According to PET-OMat-S (machine-learned potential), Sr3FeCu2O6 (space group C2/m) has a polycrystalline shear modulus in the Voigt-Reuss-Hill approximation of 61.76 GPa, an E<sub>VRH</sub> of 153.9 GPa, a ν<sub>VRH</sub> of 0.246, a longitudinal wave velocity of the polycrystalline aggregate of 5.792 km/s, a transverse elastic wave velocity in the polycrystal of 3.360 km/s and a Θ<sub>D</sub> (elastic) of 463.9 K.
At the PET-OMat-S (machine-learned potential) level, Cu2MgSiSe2Te2 (space group C2) shows a polycrystalline shear modulus in the Voigt-Reuss-Hill approximation of 20.79 GPa, an E<sub>VRH</sub> of 55.16 GPa, a ν<sub>VRH</sub> of 0.327, a longitudinal wave velocity of the polycrystalline aggregate of 4.074 km/s, a transverse elastic wave velocity in the polycrystal of 2.067 km/s and a Θ<sub>D</sub> (elastic) of 235.0 K.
According to SevenNet-0 (machine-learned potential), BaPbCu4O6 (space group C2/m) has a polycrystalline shear modulus in the Voigt-Reuss-Hill approximation of 34.56 GPa, an E<sub>VRH</sub> of 91.65 GPa, a highest zone-center phonon frequency of the computed cell of 515.4 1/cm, a ν<sub>VRH</sub> of 0.326, a longitudinal wave velocity of the polycrystalline aggregate of 4.550 km/s and a transverse elastic wave velocity in the polycrystal of 2.313 km/s.
According to EAM (force field), Fe<sub>6</sub>Co<sub>2</sub>NiPd<sub>3</sub> intermetallic (space group C2/m, no. 12) has a polycrystalline shear modulus in the Voigt-Reuss-Hill approximation of 48.70 GPa, an E<sub>VRH</sub> of 132.2 GPa, a highest zone-center phonon frequency of the computed cell of 269.7 1/cm, an energy of mixing ΔE<sub>mix</sub> (reference states: Fe<sub>2</sub>NiPd and Fe<sub>2</sub>CoPd, both in space group Cmmm) of 0.070 meV/atom, a ν<sub>VRH</sub> of 0.357 and a longitudinal wave velocity of the polycrystalline aggregate of 4.884 km/s.
According to PET-MAD-S 1.6 (machine-learned potential), AsCu<sub>4</sub>P<sub>3</sub>Ra<sub>2</sub> (space group Amm2, no. 38) has a polycrystalline shear modulus in the Voigt-Reuss-Hill approximation of 18.85 GPa, an E<sub>VRH</sub> of 50.76 GPa, a ν<sub>VRH</sub> of 0.346, a longitudinal wave velocity of the polycrystalline aggregate of 3.403 km/s, a transverse elastic wave velocity in the polycrystal of 1.649 km/s and a Θ<sub>D</sub> (elastic) of 200.2 K.
According to DFT-PBEsol, CuHg2AlS4 (space group I-4) has a polycrystalline shear modulus in the Voigt-Reuss-Hill approximation of 23.90 GPa, an E<sub>VRH</sub> of 64.66 GPa, an elastic stiffness c11 of 94.12 GPa, an elastic stiffness c12 of 64.82 GPa and an elastic stiffness c13 of 63.38 GPa.
At the PET-OMat-S+D3(BJ) (machine-learned potential) level, silver lithium lanthanum phosphide (AgLi<sub>2</sub>LaP<sub>2</sub>) (space group P-3m1, no. 164) shows a polycrystalline shear modulus in the Voigt-Reuss-Hill approximation of 22.44 GPa, an E<sub>VRH</sub> of 61.03 GPa, an elastic stiffness c11 of 132.3 GPa, an elastic stiffness c12 of 42.90 GPa, an elastic stiffness c13 of 39.92 GPa and an elastic stiffness c33 of 143.9 GPa.
According to PET-OMat-S (machine-learned potential), ZrCuNi<sub>3</sub>Ga intermetallic (space group R3m, no. 160) has a polycrystalline shear modulus in the Voigt-Reuss-Hill approximation of 55.92 GPa, an E<sub>VRH</sub> of 149.6 GPa, a highest zone-center phonon frequency of the computed cell of 368.6 1/cm, a ν<sub>VRH</sub> of 0.338, a longitudinal wave velocity of the polycrystalline aggregate of 5.225 km/s and a transverse elastic wave velocity in the polycrystal of 2.587 km/s.
According to SevenNet-0 (machine-learned potential), tantalum niobium carbide (TaNbC<sub>2</sub>) (space group R3m, no. 160) has a polycrystalline shear modulus in the Voigt-Reuss-Hill approximation of 122.2 GPa, an E<sub>VRH</sub> of 320.6 GPa, an elastic stiffness c11 of 443.2 GPa, an elastic stiffness c12 of 181.8 GPa, an elastic stiffness c13 of 204.3 GPa and an elastic stiffness c33 of 501.4 GPa.
According to DFT-r2SCAN, titanium platinum silicide (TiPtSi) (space group F-43m, no. 216) has a polycrystalline shear modulus in the Voigt-Reuss-Hill approximation of 77.62 GPa, an E<sub>VRH</sub> of 203.6 GPa, an elastic stiffness c11 of 251.5 GPa, an elastic stiffness c12 of 144.8 GPa, an elastic stiffness c44 of 99.76 GPa and a highest zone-center phonon frequency of the computed cell of 374.2 1/cm.
At the PET-OMat-S (machine-learned potential) level, lithium yttrium palladium silicide (LiYPdSi) (space group F-43m, no. 216) shows a polycrystalline shear modulus in the Voigt-Reuss-Hill approximation of 36.79 GPa, an E<sub>VRH</sub> of 97.85 GPa, an elastic stiffness c11 of 136.3 GPa, an elastic stiffness c12 of 75.62 GPa, an elastic stiffness c44 of 41.83 GPa and a ν<sub>VRH</sub> of 0.330.
According to DFT-PBEsol, AlAs<sub>7</sub>BiGa<sub>7</sub> (space group R3m, no. 160) has a polycrystalline shear modulus in the Voigt-Reuss-Hill approximation of 34.21 GPa, an E<sub>VRH</sub> of 87.12 GPa, an elastic stiffness c11 of 114.6 GPa, an elastic stiffness c12 of 42.44 GPa, an elastic stiffness c13 of 35.47 GPa and an elastic stiffness c33 of 120.8 GPa.
According to DFT-PBEsol, potassium calcium bromide (K<sub>2</sub>CaBr<sub>4</sub>) (space group C2/m, no. 12) has a polycrystalline shear modulus in the Voigt-Reuss-Hill approximation of 8.23 GPa, an E<sub>VRH</sub> of 20.74 GPa, a ν<sub>VRH</sub> of 0.259, a longitudinal wave velocity of the polycrystalline aggregate of 2.828 km/s, a transverse elastic wave velocity in the polycrystal of 1.613 km/s and a Θ<sub>D</sub> (elastic) of 166.7 K.
According to MACE-MPA-0 (machine-learned potential), CsAsS2 (space group R-3m) has a polycrystalline shear modulus in the Voigt-Reuss-Hill approximation of 22.05 GPa, an E<sub>VRH</sub> of 56.20 GPa, an elastic stiffness c11 of 73.21 GPa, an elastic stiffness c12 of 21.46 GPa, an elastic stiffness c13 of 26.78 GPa and an elastic stiffness c33 of 78.18 GPa.
At the SevenNet-0+D3(BJ) (machine-learned potential) level, Al<sub>3</sub>NP<sub>2</sub> (space group Imm2, no. 44) shows a polycrystalline shear modulus in the Voigt-Reuss-Hill approximation of 33.85 GPa, an E<sub>VRH</sub> of 90.93 GPa, a ν<sub>VRH</sub> of 0.343, an empirical-model Hv of 5.111 GPa, a longitudinal wave velocity of the polycrystalline aggregate of 7.310 km/s and a transverse elastic wave velocity in the polycrystal of 3.572 km/s.
At the PET-OMat-S+D3(BJ) (machine-learned potential) level, scandium yttrium oxide (ScYO<sub>4</sub>) (space group Cm, no. 8) shows a polycrystalline shear modulus in the Voigt-Reuss-Hill approximation of 72.67 GPa, an E<sub>VRH</sub> of 189.8 GPa, a ν<sub>VRH</sub> of 0.306, a longitudinal wave velocity of the polycrystalline aggregate of 7.463 km/s, a transverse elastic wave velocity in the polycrystal of 3.947 km/s and a Θ<sub>D</sub> (elastic) of 578.0 K.
At the PET-OMat-S (machine-learned potential) level, SrCu<sub>2</sub>Al<sub>9</sub> intermetallic (space group P6/mmm, no. 191) shows a polycrystalline shear modulus in the Voigt-Reuss-Hill approximation of 24.76 GPa, an E<sub>VRH</sub> of 66.18 GPa, an elastic stiffness c11 of 111.4 GPa, an elastic stiffness c12 of 65.27 GPa, an elastic stiffness c13 of 39.28 GPa and an elastic stiffness c33 of 101.7 GPa.
At the SevenNet-0 (machine-learned potential) level, CdTiTeO6 (space group P312) shows a polycrystalline shear modulus in the Voigt-Reuss-Hill approximation of 38.36 GPa, an E<sub>VRH</sub> of 102.6 GPa, an elastic stiffness c11 of 210.5 GPa, an elastic stiffness c12 of 110.0 GPa, an elastic stiffness c13 of 60.65 GPa and an elastic stiffness c33 of 121.5 GPa.
According to PET-OMAD-S (machine-learned potential), CN<sub>3</sub>Zr<sub>4</sub> (space group Cmmm, no. 65) has a polycrystalline shear modulus in the Voigt-Reuss-Hill approximation of 141.1 GPa, an E<sub>VRH</sub> of 352.3 GPa, a ν<sub>VRH</sub> of 0.249, a longitudinal wave velocity of the polycrystalline aggregate of 7.636 km/s, a transverse elastic wave velocity in the polycrystal of 4.415 km/s and a Θ<sub>D</sub> (elastic) of 637.0 K.
At the DFT-PBEsol level, Br2Cl2I4KRb3 (space group #1) shows a polycrystalline shear modulus in the Voigt-Reuss-Hill approximation of 3.92 GPa, an E<sub>VRH</sub> of 10.41 GPa, a highest zone-center phonon frequency of the computed cell of 186.9 1/cm, an energy of mixing ΔE<sub>mix</sub> (reference states: Rb<sub>2</sub>I<sub>2</sub>BrCl and K<sub>2</sub>I<sub>2</sub>BrCl, both in space group Cm) of 4.171 meV/atom, a ν<sub>VRH</sub> of 0.329 and a longitudinal wave velocity of the polycrystalline aggregate of 2.107 km/s.
At the PET-OMat-S (machine-learned potential) level, scandium molybdenum nitride (ScMoN<sub>3</sub>) (space group Ama2, no. 40) shows a polycrystalline shear modulus in the Voigt-Reuss-Hill approximation of 54.98 GPa, an E<sub>VRH</sub> of 145.1 GPa, a ν<sub>VRH</sub> of 0.320, a longitudinal wave velocity of the polycrystalline aggregate of 6.739 km/s, a transverse elastic wave velocity in the polycrystal of 3.467 km/s and a Θ<sub>D</sub> (elastic) of 488.1 K.
At the SevenNet-0 (machine-learned potential) level, Cs2K2ZnBi2 (space group R-3m) shows a polycrystalline shear modulus in the Voigt-Reuss-Hill approximation of 2.46 GPa, an E<sub>VRH</sub> of 6.55 GPa, an elastic stiffness c11 of 11.08 GPa, an elastic stiffness c12 of 2.83 GPa, an elastic stiffness c13 of 3.97 GPa and an elastic stiffness c33 of 16.13 GPa.
At the SevenNet-0 (machine-learned potential) level, CrZrAs2 (space group P-3m1) shows a polycrystalline shear modulus in the Voigt-Reuss-Hill approximation of 47.40 GPa, an E<sub>VRH</sub> of 125.2 GPa, an elastic stiffness c11 of 145.8 GPa, an elastic stiffness c12 of 84.26 GPa, an elastic stiffness c13 of 105.1 GPa and an elastic stiffness c33 of 192.3 GPa.
At the PET-OMat-S (machine-learned potential) level, HgZn2Te3 (space group C2) shows a polycrystalline shear modulus in the Voigt-Reuss-Hill approximation of 18.07 GPa, an E<sub>VRH</sub> of 46.07 GPa, a ν<sub>VRH</sub> of 0.275, a longitudinal wave velocity of the polycrystalline aggregate of 2.916 km/s, a transverse elastic wave velocity in the polycrystal of 1.625 km/s and a Θ<sub>D</sub> (elastic) of 175.6 K.
According to PET-OMat-S (machine-learned potential), As<sub>3</sub>P<sub>5</sub>Re<sub>2</sub> (space group P1, no. 1) has a polycrystalline shear modulus in the Voigt-Reuss-Hill approximation of 78.75 GPa, an E<sub>VRH</sub> of 194.6 GPa, a ν<sub>VRH</sub> of 0.235, a longitudinal wave velocity of the polycrystalline aggregate of 5.665 km/s, a transverse elastic wave velocity in the polycrystal of 3.332 km/s and a Θ<sub>D</sub> (elastic) of 422.7 K.
According to PET-MAD-S 1.6 (machine-learned potential), Mg<sub>2</sub>Zr<sub>2</sub>Zn intermetallic (space group I4/mmm, no. 139) has a polycrystalline shear modulus in the Voigt-Reuss-Hill approximation of 24.15 GPa, an E<sub>VRH</sub> of 64.16 GPa, an elastic stiffness c11 of 92.77 GPa, an elastic stiffness c12 of 50.98 GPa, an elastic stiffness c13 of 56.71 GPa and an elastic stiffness c33 of 61.59 GPa.
At the PET-OMat-S (machine-learned potential) level, In5AlP4As2 (space group P3m1) shows a polycrystalline shear modulus in the Voigt-Reuss-Hill approximation of 30.40 GPa, an E<sub>VRH</sub> of 77.50 GPa, an elastic stiffness c11 of 102.5 GPa, an elastic stiffness c12 of 37.19 GPa, an elastic stiffness c13 of 30.39 GPa and an elastic stiffness c33 of 115.4 GPa.
According to DFT-PBEsol, C<sub>4</sub>Cd<sub>3</sub>N<sub>8</sub>Sr (space group R-3m, no. 166) has a polycrystalline shear modulus in the Voigt-Reuss-Hill approximation of 21.28 GPa, an E<sub>VRH</sub> of 59.02 GPa, an elastic stiffness c11 of 107.4 GPa, an elastic stiffness c12 of 53.20 GPa, an elastic stiffness c13 of 72.22 GPa and an elastic stiffness c33 of 229.2 GPa.
According to DFT-r2SCAN, silver cadmium iodide (AgCdI<sub>3</sub>) (space group C2/m, no. 12) has a polycrystalline shear modulus in the Voigt-Reuss-Hill approximation of 5.20 GPa, an E<sub>VRH</sub> of 13.94 GPa, a highest zone-center phonon frequency of the computed cell of 144.5 1/cm, a ν<sub>VRH</sub> of 0.340, a longitudinal wave velocity of the polycrystalline aggregate of 1.985 km/s and a transverse elastic wave velocity in the polycrystal of 0.978 km/s.
At the DFT-PBEsol level, rubidium zinc selenide (Rb<sub>2</sub>ZnSe<sub>2</sub>) (space group Ibam, no. 72) shows a polycrystalline shear modulus in the Voigt-Reuss-Hill approximation of 9.77 GPa, an E<sub>VRH</sub> of 25.50 GPa, a highest zone-center phonon frequency of the computed cell of 219.2 1/cm, a ν<sub>VRH</sub> of 0.305, a longitudinal wave velocity of the polycrystalline aggregate of 2.890 km/s and a transverse elastic wave velocity in the polycrystal of 1.530 km/s.
According to EAM (force field), PdPtAg<sub>10</sub> intermetallic (space group C2/m, no. 12) has a polycrystalline shear modulus in the Voigt-Reuss-Hill approximation of 36.06 GPa, an E<sub>VRH</sub> of 97.40 GPa, a highest zone-center phonon frequency of the computed cell of 190.6 1/cm, an energy of mixing ΔE<sub>mix</sub> (reference states: PdAg<sub>5</sub> and PtAg<sub>5</sub>, both in space group Cmmm) of 3.984 meV/atom, a ν<sub>VRH</sub> of 0.351 and a longitudinal wave velocity of the polycrystalline aggregate of 3.674 km/s.
At the PET-OMat-S (machine-learned potential) level, AlNiP (space group P4/nmm) shows a polycrystalline shear modulus in the Voigt-Reuss-Hill approximation of 39.11 GPa, an E<sub>VRH</sub> of 105.7 GPa, an elastic stiffness c11 of 179.3 GPa, an elastic stiffness c12 of 43.96 GPa, an elastic stiffness c13 of 101.5 GPa and an elastic stiffness c33 of 275.7 GPa.